First-principles data

Crystal; Symmetry; Case; Theory; Remark; Result
Mg2HgZnS4; I-42m; Mg on Zn's site; r2SCAN with HSE06 band edges; further charges may be stable; "transition level ε(0/+2) measured from the VBM 0.09 eV; transition level ε(0/+2) measured down from the CBM 2.70 eV"
Sc5WRu6; Cmmm; (100) surface, ending in Sc5WRu6 over Sc5WRu6; r²SCAN; -; mean tensile surface stress (τ11 + τ22)/2 1.8 N/m
CdZnTe2; R3m; Ho on Cd's site; r2SCAN+rVV10 with HSE06 band edges; 4f levels left out; transition level ε(0/+1) measured down from the CBM 0.02 eV
ZnBeGe₂N₄; I4̄, no. 82; missing Zn atom (VZn); r2SCAN with HSE06 band edges; -; "zero-phonon line for electron capture in charge state -1 2.07 eV; reorganisation energy λ for electron capture by a centre of charge -1 0.58 eV; mean energy of the phonons coupled to electron capture by a center of charge -1 70 meV; lower bound on the Huang–Rhys factor S for electron capture in charge state -1 8.3; classical activation energy for non-radiative electron capture by a centre of charge -1 0.95 eV; photoluminescence peak energy for radiative recombination of a conduction-band electron with the defect in charge state -1 1.49 eV"
Ba₂CaTeO₆; Fm3̄m, no. 225; O-site F (FO); r2SCAN with HSE06 band edges; -; "zero-phonon transition energy for hole capture by the q = -1 defect 3.59 eV; lattice relaxation energy for hole capture by the -1 charge state 1.45 eV; average phonon energy for hole capture in charge state -1 57 meV; lower limit of the Huang-Rhys parameter for hole capture at q = -1 25.4; classical activation barrier to radiationless hole capture at a centre of charge -1 0.79 eV; PL peak position for radiative hole capture by the -1 charge state 2.14 eV"
Hg₄Te₃Se(010) surface; Pmn2₁, no. 31; top layer Hg₂Te₂, then HgTeSe; r2SCAN+rVV10; -; mean tensile surface stress (τ11 + τ22)/2 0.4 N/m
Al₄B₆O₁₅(112̄0) surface; R3, no. 146; top layer O, then Al and, on the other side, top layer O, then B; r²SCAN; -; "mean specific surface energy 1.46 J m⁻²; occupied surface-state energy referenced to the valence band top 1.27 eV; energy separation of unfilled surface states below the conduction-band bottom 0.87 eV; half the trace of the mean surface stress tensor (tensile positive) 1.4 N/m"
sphalerite (ZnS); -; Zn-site Eu (EuZn); HSE; -; "transition level ε(0/+1) measured from the VBM 0.94 eV; transition level ε(0/+1) measured down from the CBM 2.43 eV"
FeN₂; Pnnm, no. 58; -; r²SCAN; -; average volume per atom 8.1 Å^3/atom
MgSc₂S₄; Fd3̄m, no. 227; Sc-site Zr (ZrSc), at the chemical potential limit most favorable to the defect; r2SCAN with HSE06 band edges; further charges may be stable; formation energy (EF = Eg/2) -0.54 eV
Sr₂CaP₂; Ibam, no. 72; missing P atom (VP); DD-RSH-CAM; -; "transition level ε(+2/+3) measured from the VBM 0.00 eV; transition level ε(+2/+3) measured down from the CBM 2.24 eV; transition level ε(+1/+2) measured from the VBM 0.86 eV; transition level ε(+1/+2) measured down from the CBM 1.38 eV; transition level ε(0/+1) measured from the VBM 1.81 eV; transition level ε(0/+1) measured down from the CBM 0.43 eV"
hafnon (HfSiO₄); -; missing Hf atom neighboring Si-site P (VHf–PSi); PBE0; "P_Si–v_Hf(-5) may not be converged; P_Si–v_Hf can rearrange into a lower defect"; transition level ε(−5/−3) measured from the VBM 6.95 eV